Bi₂Se₃(0001)/ThCl₄(100) stack by r2SCAN+rVV10 => work per unit area to separate the interface into two free surfaces 0.13 J m⁻², shortest film–substrate distance 3.66 Å, interface dipole 0.12 eV
Fe(110) on Sr2TiO4(001) (K2NiF4 structure) by r2SCAN+rVV10 (remark: the interface didn't stay intact; this method failed a lab check: a work of adhesion's change between two substrates) => reversible work per unit area to separate the interface into two free surfaces 1.20 J m⁻², min(W_sep, 2γ_metal) 1.20 J m⁻², contact angle (CA) 125 °
AgMg(110) on NbB(010) (CrB structure) by r2SCAN+rVV10 => reversible work per unit area to separate the interface into two free surfaces 2.57 J m⁻², min(W_sep, 2γ_metal) 2.18 J m⁻², contact angle (CA) 0 °, interfacial distance 2.32 Å
Te(101̄0)/AlN(101̄0) stack by r2SCAN+rVV10 => work per unit area to separate the interface into two free surfaces 0.76 J m⁻², shortest film–substrate distance 2.10 Å, interface dipole 0.06 eV
Imm2 Cu2SnTe3(010) on Pnma YAlO3(001) by r2SCAN+rVV10 (remark: this method failed a lab check: work of separation) => work per unit area to separate the interface into two free surfaces 0.43 J m⁻²
P63/mmc C(0001) on Pm-3m YPt3(111) by r2SCAN+rVV10 => work per unit area to separate the interface into two free surfaces 0.60 J m⁻², shortest film–substrate distance 2.86 Å, contact potential Vc 0.06 eV
Ti₂AlN(0001)/NiSb(101̄0) stack by r2SCAN+rVV10 => work per unit area to separate the interface into two free surfaces 3.05 J m⁻², shortest film–substrate distance 2.54 Å, contact potential Vc 0.12 eV
YFeO₃(100)/ZnTiO₃(101̄4) stack by r2SCAN+rVV10 => work per unit area to separate the interface into two free surfaces 1.98 J m⁻², shortest film–substrate distance 1.96 Å, interface dipole -0.78 eV